First-principles data

We ran DFT (PBEsol) on a neutral vacancy on the lanthanum sublattice in LaPt₂Si (space group #166) (32-atom cell) and found that its mean outward relaxation of the nearest neighbours around the defect is -0.003 Å and its maximum change in position of a host atom is 0.150 Å.
When a neutral vacancy on the niobium sublattice in Ti₂NbN₃ (space group #139) (30-atom cell) is calculated with DFT (PBEsol), the mean outward relaxation of the nearest neighbours around the defect is 0.016 Å and the maximum change in position of a host atom is 0.107 Å.
When a neutral vacancy on the germanium sublattice in GeSnO₄ (space group #65) (24-atom cell) is calculated with r2SCAN meta-GGA, the mean outward relaxation of the nearest neighbours around the defect is 0.153 Å and the maximum change in position of a host atom is 0.248 Å.
We ran DFT (PBEsol) on a neutral vacancy on the silicon sublattice in zinc-blende SiGe (54-atom cell) and found that its mean outward relaxation of the nearest neighbours around the defect is -0.215 Å and its maximum change in position of a host atom is 0.215 Å.
When a neutral vacancy on the palladium sublattice (12-fold site) in NaYPd₁₀ (space group #191) (36-atom cell) is calculated with DFT (PBEsol), the mean outward relaxation of the nearest neighbours around the defect is -0.042 Å and the maximum change in position of a host atom is 0.168 Å.
We ran DFT (PBE) on a neutral vacancy on the carbon sublattice in wurtzite silicon carbide (under +1.5% of biaxial strain in the (0001) plane, 36-atom cell) and found that its mean outward relaxation of the nearest neighbours around the defect is -0.013 Å and its maximum change in position of a host atom is 0.045 Å.
When a neutral vacancy on the zirconium sublattice in Zr₃N₄ (zirconium(IV) nitride) (space group #220) (28-atom cell) is calculated with DFT (PBEsol), the mean outward relaxation of the nearest neighbours around the defect is 0.443 Å and the maximum change in position of a host atom is 0.800 Å.
We ran DFT (PBE) on a neutral vacancy on the arsenic sublattice (site 3 of 7) in GaAl₆As₇ (space group #8) (42-atom cell) and found that its mean outward relaxation of the nearest neighbours around the defect is -0.278 Å and its maximum change in position of a host atom is 0.453 Å.
When a neutral tin antisite on the sulfur site in 2H-tin disulfide (space group #164) (under +1% of biaxial strain in the (0001) plane, 27-atom cell) is calculated with PBE+D3(BJ), the mean outward relaxation of the nearest neighbours around the defect is -0.025 Å and the maximum change in position of a host atom is 0.190 Å.
We ran DFT (PBEsol) on a neutral vacancy on the aluminum sublattice in InAlO₃ (space group #194) (30-atom cell) and found that its mean outward relaxation of the nearest neighbours around the defect is 0.196 Å and its maximum change in position of a host atom is 0.250 Å.
We ran DFT (PBEsol) on a neutral phosphorus antisite on the arsenic site (site 1 of 2) in Ga₂PAs (space group #160) (32-atom cell) and found that its mean outward relaxation of the nearest neighbours around the defect is -0.057 Å and its maximum change in position of a host atom is 0.064 Å.
When a neutral zirconium antisite on the scandium site (site 3 of 5) in ScZr (space group #156) (40-atom cell) is calculated with DFT (PBE), the mean outward relaxation of the nearest neighbours around the defect is -0.007 Å and the maximum change in position of a host atom is 0.021 Å.
We ran DFT (PBEsol) on a neutral cobalt antisite on the aluminum site (site 1 of 3) in Al₃FeCo₂Ni₂ (space group #107) (32-atom cell) and found that its mean outward relaxation of the nearest neighbours around the defect is -0.014 Å and its maximum change in position of a host atom is 0.082 Å.
When a neutral vacancy on the oxygen sublattice (next to 3 Co and 1 Mg) in MgCoO₂ (space group #7) (32-atom cell) is calculated with DFT (PBEsol), the mean outward relaxation of the nearest neighbours around the defect is -0.155 Å and the maximum change in position of a host atom is 0.310 Å.
We ran DFT (PBEsol) on a neutral vacancy on the carbon sublattice (next to 4 Ta and 2 Zr) in ZrTa₃C₄ (space group #221) (32-atom cell) and found that its mean outward relaxation of the nearest neighbours around the defect is 0.094 Å and its maximum change in position of a host atom is 0.130 Å.
We ran DFT (PBEsol) on a neutral yttrium antisite on the aluminum site in YScAl₂N₄ (space group #166) (32-atom cell) and found that its mean outward relaxation of the nearest neighbours around the defect is 0.127 Å and its maximum change in position of a host atom is 0.133 Å.
We ran DFT (PBE) on a neutral vacancy on the carbon sublattice in TaC (tantalum carbide) (space group #139) (under -1.6% of biaxial strain in the (001) plane, 32-atom cell) and found that its mean outward relaxation of the nearest neighbours around the defect is 0.023 Å and its maximum change in position of a host atom is 0.035 Å.
When a neutral vacancy on the silicon sublattice in ZnSiO₃ (zinc metasilicate) (space group #12) (30-atom cell) is calculated with DFT (PBE), the mean outward relaxation of the nearest neighbours around the defect is 0.185 Å and the maximum change in position of a host atom is 0.745 Å.
When a neutral C vacancy (next to 1 Si and 3 Ta) in TaSiC2 (space group P63mc) (32-atom cell) is calculated with DFT (PBEsol), the mean outward relaxation of the nearest neighbours around the defect is -0.137 Å and the maximum change in position of a host atom is 0.189 Å.
We ran DFT (PBEsol) on a neutral vacancy on the arsenic sublattice (next to 2 Al and 2 In) in InGaAlAs₃ (space group #44) (30-atom cell) and found that its mean outward relaxation of the nearest neighbours around the defect is -0.277 Å and its maximum change in position of a host atom is 0.571 Å.
We ran DFT (PBE) on a neutral C vacancy (next to 5 Hf and 1 Zr) in Hf3Zr2C2N3 (space group Cm) (30-atom cell) and found that its mean outward relaxation of the nearest neighbours around the defect is 0.085 Å and its maximum change in position of a host atom is 0.095 Å.
When a neutral germanium antisite on the silicon site in Ge₅Si (space group #44) (under -0.75% of biaxial strain in the (001) plane, 54-atom cell) is calculated with DFT (PBEsol), the mean outward relaxation of the nearest neighbours around the defect is 0.037 Å and the maximum change in position of a host atom is 0.038 Å.
We ran DFT (PBEsol) on a neutral Ag-on-Al antisite in AgCuAl (space group P3m1) (27-atom cell) and found that its mean outward relaxation of the nearest neighbours around the defect is 0.022 Å and its maximum change in position of a host atom is 0.086 Å.
We ran r2SCAN meta-GGA on a neutral yttrium antisite on the indium site in antiperovskite Y₃InC (35-atom cell) and found that its mean outward relaxation of the nearest neighbours around the defect is 0.056 Å and its maximum change in position of a host atom is 0.066 Å.